Q: What does MS1 give for N (elemental nitrogen) in C222_1 (at 2 GPa)?
A: The E_onset (α = 10 μm⁻¹) is 8.502 eV, the reflectance R at λ = 589 nm is 3.628 %, the n at 589 nm is 1.471, the extinction coefficient κ (λ = 589 nm) is 0.000, the n at 193 nm is 1.628 and the extinction coefficient κ (λ = 193 nm) is 0.000.
In the lab, N2 (solid) at ambient pressure shows a refractive index of 1.22 (4 K).

Task: estimate the mBJ result for Al4AsGaP4 in R3m (+3.6% shear strain between [0001] and [11-20]).
Answer: E_onset (α = 10 μm⁻¹) 3.722 eV, reflectance R at λ = 589 nm 24.07 %, n at 589 nm 2.926, extinction coefficient κ (λ = 589 nm) 0.000, n at 193 nm 1.896 and extinction coefficient κ (λ = 193 nm) 2.973

Task: estimate the LDA result for SiSe2 (silicon(IV) selenide) in Ibam.
Answer: E_onset (α = 10 μm⁻¹) 3.133 eV, reflectance R at λ = 589 nm 20.02 %, n at 589 nm 2.619, extinction coefficient κ (λ = 589 nm) 0.002, n at 193 nm 2.242 and extinction coefficient κ (λ = 193 nm) 1.881

Q: What does MGGAC give for AlIn4P4Sb in Imm2 (at 1 GPa)?
A: The E_onset (α = 10 μm⁻¹) is 2.996 eV, the reflectance R at λ = 589 nm is 27.49 %, the n at 589 nm is 3.199, the n at 193 nm is 1.535 and the extinction coefficient κ (λ = 193 nm) is 2.528.

Q: What does HSE06 give for CuN2P in I-42d (+2.4% biaxial strain in the (001) plane)?
A: The E_onset (α = 10 μm⁻¹) is 4.819 eV, the reflectance R at λ = 589 nm is 14.56 %, the n at 589 nm is 2.234, the extinction coefficient κ (λ = 589 nm) is 0.000, the n at 193 nm is 2.550 and the extinction coefficient κ (λ = 193 nm) is 0.810.

Task: estimate the HSE06 result for Al4S4SeTe in C2/m.
Answer: E_onset (α = 10 μm⁻¹) 2.510 eV, reflectance R at λ = 589 nm 30.33 %, n at 589 nm 3.451, extinction coefficient κ (λ = 589 nm) 0.059, n at 193 nm 1.767 and extinction coefficient κ (λ = 193 nm) 2.045

Task: estimate the r²SCAN result for AlAs3Ga4P2 in Imm2.
Answer: E_onset (α = 10 μm⁻¹) 2.540 eV, reflectance R at λ = 589 nm 33.06 %, n at 589 nm 3.701 and extinction coefficient κ (λ = 193 nm) 2.880

Q: What does HSE06+D3 give for F6H8N2Ti in P-3m1?
A: The E_onset (α = 10 μm⁻¹) is 7.315 eV, the reflectance R at λ = 589 nm is 3.901 %, the n at 589 nm is 1.492, the extinction coefficient κ (λ = 589 nm) is 0.000, the n at 193 nm is 1.700 and the extinction coefficient κ (λ = 193 nm) is 0.000.